DFT results

PdAgNiSn2 intermetallic (P3m1); HISS; lowest zone-centre optic mode frequency (negative when imaginary): 94.28 cm^-1
TlLiZn3O4 (Cm), on the lattice of TlLiCd3O4; r2SCAN meta-GGA (remark: doubtful: a control may not isolate what it is meant to, or may not be quite as described); average ε∞: 4.705
InGaAs2 (P4/nmm); r2SCAN+SOC (remark: doubtful); density of states N(E) averaged over approximately EF ± 0.4 eV: 0.341 states/eV per atom
ordered Cs0.5Rb0.5O (C2221); DFT-LDA (remark: doubtful: it includes the strain energy of another functional's geometry); alloy formation enthalpy from the Cmce parent compounds CsO and RbO: 5.670 meV atom⁻¹
LiCu2SbS4 (I-42m); SevenNet-l3i5 (machine-learned potential); cell volume per atom: 21 A^3/atom
Ti2TaSn intermetallic (Cmcm); optPBE-vdW; formation energy from the elements: -0.3 eV per atom
CaCd3Al intermetallic (I4mm), at a pressure of 2 GPa; HSE06 hybrid DFT; density of states N(E) averaged over approximately EF ± 0.2 eV: 0.385 states/eV per atom
Cu2HgSiSe4 (I-42m); DFT (PBEsol); K0: 69 GPa
SrZnP (strontium zinc phosphide) (C2/m); r2SCAN meta-GGA; cell volume per atom: 24 A^3/atom
V3CN2 (Immm); DFT-LDA (remark: doubtful: it includes the strain energy of another functional's geometry); formation energy from the elements: -1.1 eV per atom
ZrTe (P4/nmm), -2.4% biaxial strain in the (001) plane; vdW-DF3-opt1 (remark: doubtful); strain energy: 20.56 meV atom⁻¹
La2CdCuSi2 (P-6m2); vdW-DF3-opt2; cell volume per atom: 23 A^3/atom